Computed values

Crystal; Space group; System; Functional; Remark; Ionization potential (IP) [eV]
ScCu2InO4; P-3m1; (11-20) surface, 8.1 Å film; HSE06; -; 4.88
ordered Ga0.6Al0.4As (100); #44; 6.1 Å film; PBE; -; 5.16
WSSe; #156; atomically thin sheet, 2 layers; r2SCAN; doubtful; 5.83
10H-PbI2; P3m1; sheet, 3 layers; rev-vdW-DF2; -; 6.37
In2NAs (100); #31; 3.9 Å film; PBE; -; 5.09
AlAsN2O (010); #9; 11.6 Å film; HSE06@PBE; -; 7.30
sodium iodide (NaI); -; (110)-oriented film, about 11 Å thick, with Rb for the outermost Na; PBEsol; -; 4.42
ordered MgS0.25Se0.75 (11-20); #187; 8.9 Å film; LDA; -; 5.66
InGaSTe (100); #31; 4.1 Å film; PBE0@PBE; -; 5.99
ordered InTe0.5S0.5 (100); #31; 6.3 Å film; HSE06; doubtful: the step to a band edge, which was taken from another method's bands, may not hold here; 5.42
KTlCl2 (10-10); #164; 3.7 Å film; HSE06@PBE; -; 6.44
chalcopyrite LGSe (110); -; 10.4 Å film; LDA; -; 6.18
rhombohedral bismuth(III) selenide; -; atomically thin sheet, 3 layers; PBE+D3; -; 5.50
Ge3Si; P63mc; (10-10) surface, 10.4 Å film, hydrogen-capped; HSE06@PBE; -; 4.78
ordered In0.5Al0.5Sb (11-20); #156; 6.8 Å film; PBEsol; -; 4.99
Ba2SnPbO6; -; (100)-oriented film, about 9 Å thick, with S for the outermost O; HSEsol; -; 7.29